compound & space group & functional & computed min. direct gap [eV] \\
\hline
Mg4Nb2O9 & P63/m & r²SCANh & 5.461 \\